Crystal	Case	Functional	Shortest Be–O distance among the neighbors of Be and of its initial site [Å]	Radial force constant for the shortest Be–O contact (counting O atoms neighbouring Be or its unrelaxed site) [eV/Å²]	Beryllium–oxygen separation (2nd–3rd closest O atoms neighbouring Be or its initial position) [Å]	Be–O stretching force constant for the 2nd to 3rd nearest O atoms among the neighbors of Be and of its initial site [eV/Å²]	Be–O distance (4th to 5th nearest O among the neighbors of Be and of its initial site) [Å]	Be–O stretching force constant for the 4th to 5th nearest O among the neighbors of Be and of its initial site [eV/Å²]
rutile tin(IV) oxide	$\mathrm{Be_{Sn}}$, net charge -2, off-centre Be in the optimised geometry	DFT (r2SCAN)	1.61	6.7	1.65	4.8	2.59	-1.8